{"formula": "α-cristobalite SiO₂(101) surface with 4.9 single silanol groups per nm²", "case": "band of the antisymmetric C-H stretch of CH2 bonded to two C (one mode per cell) at the reacting site after the step O-H* + Ru(EtCp)(dmpd) → O-Ru(EtCp)* + Hdmpd (dmpd = 2,4-dimethylpentadienyl), 1.6 nm² surface cell", "xc": "rev-vdW-DF2", "remark": "the product may have lower forms", "average length of the stretching bonds [Å]": 1.106}
{"formula": "clean Si(111)-2×2 with adatoms", "case": "band of the Si-Si stretch of SiH2 bonded to C and Si (mixed with the motion of the slab's own bonds; one mode per cell) at the reacting site after the step SiH3CH3(g) → SiH2CH3* + H* (at an adatom and the nearest rest atom (bare Si and bare Si)), 1.5 nm² surface cell", "xc": "r2SCAN+rVV10", "remark": "the product may have lower forms", "average length of the stretching bonds [Å]": 2.353, "interatomic force constant along the bond axis, from the Cartesian Hessian [eV/Å²]": 8.5, "fraction of the band's vibrational character from the assigned motion [%]": 71}
{"formula": "β-Si₃N₄(0001) with NH₂ and NH coverages of 6.0 and 6.0 nm⁻²", "case": "band of the antisymmetric N-H stretch of weakly hydrogen-bonded NH2 bonded to Si (one mode per cell) at the reacting site after the step N-H* + SiMe3Cl → N-SiMe3* + HCl, 1.5 nm² surface cell", "xc": "r2SCAN+rVV10", "remark": "the product may have lower forms", "average length of the stretching bonds [Å]": 1.010, "interatomic force constant along the bond axis, from the Cartesian Hessian [eV/Å²]": 42.2, "hydrogen-bonding distance r(H···N) [Å]": 2.20}